Fr2MoOCl5 in I4mm, (100) surface, 14.5 Å film / r2SCAN / largest atomic spin magnetic moment 0.481 μ_B
VHf2S6 in P-31m / HSE06 / largest atomic spin magnetic moment 1.072 μ_B
Pd2CoFe in No. 139, (100) slab, 7.5 Å slab / PBEsol (remark: doubtful: the result may have an error that comes from the set-up or the analysis) / largest atomic spin magnetic moment 3.173 μ_B
CuI2O6 in No. 11 / r²SCAN+D3(BJ) / largest atomic spin magnetic moment 0.701 μ_B
VSrO3 in No. 11, (010) slab, 4.0 Å slab / HSE06 / largest atomic spin magnetic moment 0.773 μ_B
MoCs2OBr5 in No. 107, (100) slab, 3.7 Å slab / r2SCAN / largest atomic spin magnetic moment 0.473 μ_B
monoclinic wolframite-type cupric tungstate, (001) slab, 10.0 Å slab / AM05 (remark: not the ground state; doubtful: the smearing may have much effect on the result) / largest atomic spin magnetic moment 0.010 μ_B
Li6CoO4 in P42/nmc, Mn substituting for Li (site 2 of 2), 4.17% Mn / HSE06 (remark: doubtful) / largest atomic spin magnetic moment 3.643 μ_B
akimotoite (MgSiO3) in R-3, Ir substituting for Mg, 1 in 14 / LDA (remark: doubtful: differences from other cells or methods may come from unequal k-meshes, smearings or other settings) / largest atomic spin magnetic moment 0.706 μ_B
LiTl2TiCl6 in P-3m1, (10-10) surface, 11.9 Å film / r2SCAN / largest atomic spin magnetic moment 0.846 μ_B
UCs2I6 in No. 164, (10-10) slab, 7.1 Å slab / PBEsol / largest atomic spin magnetic moment 2.154 μ_B
D019 PtCo3, (0001) slab, 8.2 Å slab / HSE06 / largest atomic spin magnetic moment 2.281 μ_B
chromium selenide bromide in No. 59 / TASK / largest atomic spin magnetic moment 3.486 μ_B
ReCs2FBr5 in No. 107, (100) slab, 14.9 Å slab / HSE06 (remark: not the ground state) / largest atomic spin magnetic moment 1.661 μ_B
CdAg2GeS4 in No. 31, Be dopant on a Ge site, 1 of 4 replaced / PBEsol / largest atomic spin magnetic moment 0.000 μ_B
Li2HOCl in P4mm, neutral Li vacancy, 40-atom cell / HSE06+D3(BJ) (remark: doubtful: the result may have an error that comes from the set-up or the analysis) / largest atomic spin magnetic moment 0.155 μ_B
In2V2O7 in C2/m / EV93 / largest atomic spin magnetic moment 1.009 μ_B
V3Ti4C3N4 in No. 160, Mn dopant on a vanadium site (site 3 of 3), 16.7% Mn doping / r2SCAN (remark: doubtful) / largest atomic spin magnetic moment 3.704 μ_B
FeCa4O5 in No. 87, (100) slab, 11.0 Å slab / r2SCAN / largest atomic spin magnetic moment 3.523 μ_B
Mn2RbCsBr6 in No. 187 / LDA (remark: not the ground state) / largest atomic spin magnetic moment 4.250 μ_B
Ta2CrS6 in C2/m, sheet, 1 layer / HSEsol / largest atomic spin magnetic moment 2.825 μ_B
CuBa2P2O8, slab model of the (001) surface, ~13 Å thick, outermost O replaced by S / HISS / largest atomic spin magnetic moment 0.798 μ_B
MnSb2S4 in No. 2 / r²SCAN+rVV10 (remark: not the ground state) / largest atomic spin magnetic moment 4.451 μ_B
MnIn2TeO8 in No. 65 / r²SCAN+rVV10 / largest atomic spin magnetic moment 2.626 μ_B